Simulation summary

Formula	Symmetry	System	Functional	Remark	Result
tetragonal SnZn3Cu12	P4/mmm, No. 123	pressurized to 16 GPa	PBEsol	-	near-Fermi-level density of states (DOS, window half-width ≈ 0.4 eV) 0.265 states/eV per atom
monoclinic CoCuSb2O7	C2, No. 5	pressurized to 8 GPa	PBEsol	-	near-Fermi-level density of states (DOS, window half-width ≈ 0.4 eV) 0.463 states/eV per atom; degree of spin polarisation around EF -36.60 %; highest spin magnetic moment among all atomic sites 1.500 μB
Sn3TaTeSe7	Pm	-	rVV10	-	near-Fermi-level density of states (DOS, window half-width ≈ 0.4 eV) 0.374 states/eV per atom
rhombohedral MnGa4CuSe8	R3m, No. 160	biaxial ε∥ = +3%, (0001) plane	HSE06	-	near-Fermi-level density of states (DOS, window half-width ≈ 0.4 eV) 0.143 states/eV per atom; degree of spin polarisation around EF 90.12 %; highest spin magnetic moment among all atomic sites 4.339 μB; strain energy 15.79 meV per atom; average in-plane stress (tensile positive) 3.755 GPa
monoclinic SnNi5	C2/m, No. 12	FM state	PBEsol	-	near-Fermi-level density of states (DOS, window half-width ≈ 0.4 eV) 1.478 states/eV per atom; degree of spin polarisation around EF -3.16 %; highest spin magnetic moment among all atomic sites 0.045 μB
trigonal WAlInS6	P-31c, No. 163	-	r2SCAN	-	near-Fermi-level density of states (DOS, window half-width ≈ 0.4 eV) 0.222 states/eV per atom
orthorhombic Pd2Fe	Pnma, No. 62	-	r²SCAN-L	-	near-Fermi-level density of states (DOS, window half-width ≈ 0.4 eV) 0.778 states/eV per atom; degree of spin polarisation around EF -62.08 %; highest spin magnetic moment among all atomic sites 3.175 μB
monoclinic Ge6Si5C3	Cm, No. 8	pressurized to 8 GPa	BEEF-vdW	-	near-Fermi-level density of states (DOS, window half-width ≈ 0.4 eV) 0.067 states/eV per atom
hexagonal Y5Ge3	P63/mcm, No. 193	pressurized to 1.5 GPa	AM05	-	near-Fermi-level density of states (DOS, window half-width ≈ 0.4 eV) 0.644 states/eV per atom
tetragonal Ga12AuPtSr2	I4/mmm, No. 139	biaxial ε∥ = +2%, (100) plane	PBEsol	-	near-Fermi-level density of states (DOS, window half-width ≈ 0.4 eV) 0.289 states/eV per atom; strain energy 5.195 meV per atom; average in-plane stress (tensile positive) 2.174 GPa
Pt4Ni3PdAu4In4	I4mm	-	TM	-	near-Fermi-level density of states (DOS, window half-width ≈ 0.4 eV) 0.414 states/eV per atom
rhombohedral Hf3Sc5C8	R-3m, No. 166	with the lattice vectors of Sc5Hf3N8	r2SCAN	-	near-Fermi-level density of states (DOS, window half-width ≈ 0.4 eV) 0.471 states/eV per atom
triclinic C4N5S3	P-1, No. 2	ε_biax = +2% in the (100) plane, all other strains zero	r2SCAN	-	near-Fermi-level density of states (DOS, window half-width ≈ 0.4 eV) 0.185 states/eV per atom
triclinic CrZr3Si4C8	P1, No. 1	-	optB88-vdW	-	near-Fermi-level density of states (DOS, window half-width ≈ 0.4 eV) 0.318 states/eV per atom; degree of spin polarisation around EF 14.74 %; highest spin magnetic moment among all atomic sites 0.586 μB
monoclinic Cd3Au8	C2/m, No. 12	-	r2SCAN	-	near-Fermi-level density of states (DOS, window half-width ≈ 0.4 eV) 0.273 states/eV per atom
tetragonal GaAlCo2Ta8	P422, No. 89	biaxial ε∥ = -2%, (001) plane	r²SCAN+rVV10+SOC	-	near-Fermi-level density of states (DOS, window half-width ≈ 0.4 eV) 0.726 states/eV per atom
tetragonal Cu7Mn	I4/mmm, No. 139	-	PBEsol	-	near-Fermi-level density of states (DOS, window half-width ≈ 0.4 eV) 0.436 states/eV per atom; highest spin magnetic moment among all atomic sites 3.585 μB
Ti3Pt5	P2/m	-	r2SCAN	-	near-Fermi-level density of states (DOS, window half-width ≈ 0.4 eV) 0.752 states/eV per atom; highest spin magnetic moment among all atomic sites 0.589 μB
orthorhombic PtNi2Co2Fe	Amm2, No. 38	Amm2 ordered phase, 50% dissimilar pairs	PBEsol	-	near-Fermi-level density of states (DOS, window half-width ≈ 0.4 eV) 1.085 states/eV per atom; degree of spin polarisation around EF -46.78 %; highest spin magnetic moment among all atomic sites 2.693 μB; ΔE relative to the Cm configuration 7.797 meV per atom
rhombohedral Ni7Mo6	R-3m, No. 166	-	PBEsol	-	near-Fermi-level density of states (DOS, window half-width ≈ 0.4 eV) 1.182 states/eV per atom
monoclinic Ga3PAs2	C2/m, No. 12	C2/m ordered phase, 56% dissimilar pairs	optB88-vdW	-	near-Fermi-level density of states (DOS, window half-width ≈ 0.4 eV) 0.472 states/eV per atom
monoclinic Mo3Sr2O8	C2/m, No. 12	-	LDA	-	near-Fermi-level density of states (DOS, window half-width ≈ 0.4 eV) 0.196 states/eV per atom
Nb6Fe7	R-3m	at 8 GPa	HSE06	-	near-Fermi-level density of states (DOS, window half-width ≈ 0.4 eV) 0.594 states/eV per atom; degree of spin polarisation around EF 21.43 %; highest spin magnetic moment among all atomic sites 2.876 μB
tetragonal In2Cu9Ge	P4/mmm, No. 123	ε_biax = +2% in the (110) plane, all other strains zero	LDA	-	near-Fermi-level density of states (DOS, window half-width ≈ 0.4 eV) 0.306 states/eV per atom; strain energy 10.42 meV per atom; average in-plane stress (tensile positive) 6.230 GPa
hexagonal CuNiLaNaAs2	P-6m2, No. 187	biaxial ε∥ = -0.8%, (0001) plane	r²SCAN-L	-	near-Fermi-level density of states (DOS, window half-width ≈ 0.4 eV) 0.510 states/eV per atom
HfZrV6Ge4	Amm2	-2.4% biaxial strain in the (001) plane	PBEsol	doubtful: the average over energy may be far from the value at the Fermi level itself, and can even change the other way	near-Fermi-level density of states (DOS, window half-width ≈ 0.4 eV) 0.533 states/eV per atom
CrAu6In	P4/mmm	spins ferromagnetic	WC	-	near-Fermi-level density of states (DOS, window half-width ≈ 0.4 eV) 0.434 states/eV per atom; degree of spin polarisation around EF 7.61 %; highest spin magnetic moment among all atomic sites 3.438 μB
CrGeAl2	I4/mmm	at 10 GPa	PBEsol	-	near-Fermi-level density of states (DOS, window half-width ≈ 0.4 eV) 0.593 states/eV per atom; highest spin magnetic moment among all atomic sites 1.675 μB; magnetocrystalline anisotropy energy (positive for an easy axis) 0.012 meV per atom; Ku 0.144 MJ/m³; orbital contribution to the magnetic moment of the most magnetic element -0.017 μB
trigonal Ti2Re2S3Te5	P3m1, No. 156	-	r2SCAN	-	near-Fermi-level density of states (DOS, window half-width ≈ 0.4 eV) 0.612 states/eV per atom
monoclinic NbV2TiO8	P2/m, No. 10	pressurized to 2.5 GPa	LDA	-	near-Fermi-level density of states (DOS, window half-width ≈ 0.4 eV) 0.531 states/eV per atom; degree of spin polarisation around EF 66.14 %; highest spin magnetic moment among all atomic sites 1.064 μB
trigonal IrCoF6	P-3, No. 147	-	PBEsol	-	near-Fermi-level density of states (DOS, window half-width ≈ 0.4 eV) 0.600 states/eV per atom; degree of spin polarisation around EF -55.05 %; highest spin magnetic moment among all atomic sites 2.672 μB; ΔE relative to the R-3 configuration 36.49 meV per atom
orthorhombic Pb3SnIn2Fe6	Imm2, No. 44	-	HSE06	not the ground state	near-Fermi-level density of states (DOS, window half-width ≈ 0.4 eV) 0.344 states/eV per atom; degree of spin polarisation around EF -13.99 %; highest spin magnetic moment among all atomic sites 3.007 μB